PBEsol at r²SCAN's lattice predicts that a Si self-interstitial in 3C-SiC (3C polytype, charge +3, Td symmetry, atom: the defect's Si, with 4 C and 6 Si as neighbours) has a single-atom (Einstein) wavenumber (stiffest axis, with all other atoms held) of 545 cm-1.
HSE06 on r²SCAN geometries gives a Zn atom (bonded to 4 O; 3.53 Å from the defect) at interstitial H (charge -1; as H on metal; nearest metals Zn at 1.9 Å, In at 1.9 Å, Zn at 2.2 Å, Zn at 2.5 Å and Zn at 3.2 Å) in non-crystalline In–Ga–Zn oxide with [In]:[Ga]:[Zn] = 1:1:4 (remark: such values missed their lab check; a learned potential made the glass; usually not the lowest form at this charge; includes a lasting rearrangement of the glass) a quadrupole coupling C_Q of ⁶⁷Zn of -26.3 MHz.
HISS predicts that interstitial oxygen near the interface between amorphous ZrO2 and the underlying amorphous SiO2 (0.4 Å into the amorphous ZrO2 from interface 1, bonded to 1 O + 1 Zr at charge +2, bonded to 1 Si + 1 Zr at charge -2) (remark: one site in one model; includes a wider rearrangement of the stack; not converged with the cell's size; the same calculation in HSE06 missed its lab check) has an effective correlation energy U (charge +1) of 0.74 eV, an effective correlation energy U (charge 0) of 0.38 eV and an effective correlation energy U (charge -1) of -0.48 eV.
LDA predicts that wz-Zn0.67Mg0.33O with Zr and compensating vacancies on 4.17% and 4.17% of the cation lattice sites, respectively (stress-free, one quasi-random Zn28Mg16Zr2O48 cell, lowest unconstrained path found for polarization reversal in 48 formula units) (remark: not checked against measurements) has a switching barrier of 18.0 meV per formula unit.
r²SCAN predicts that an extra Sn atom in amorphous SiO2 with one OH group per six Si (charge +1, mean over cells' lowest sites) (remark: the glass is a bond-switching model) has a Bader charge of Sn of 0.88 e and a net spin moment of 1 μB.
PBE0-D3(BJ)//ωB97X-D3(BJ) predicts that gaseous MoCl5(SMe) (name: pentachloro(methanethiolato)molybdenum) (remark: not checked against measurements) has a vertical electron affinity of 3.61 eV.
ωB97X-D3(BJ) predicts that the gas-phase oxidative addition Ir(CH2CHCH2)(CO)3 + CH3OH → IrH(CH2CHCH2)(CH3O)(CO)3 has a O-H distance (broken bond, in the product) of 2.60 Å, a O-H Mayer bond order (broken bond, in the product) of 0.00, a Ir-O distance (new bond in the product) of 2.03 Å, a Ir-O Mayer bond order (new bond in the product) of 0.65, a Ir-H distance (new bond in the product) of 1.60 Å and a Ir-H Mayer bond order (new bond in the product) of 0.83.
rev-vdW-DF2 gives the band of the Ru-C stretch of CH3 bonded to Ru (one mode per cell) at the reacting site after the step Pt(MeCp)Me3 → Pt(MeCp)Me2* + Me* on Ru(0001), with a quarter layer of O in hcp hollows (2×2) (1.0 nm² cell) (remark: the product may have lower forms) a mean length of the stretching bonds of 2.146 Å.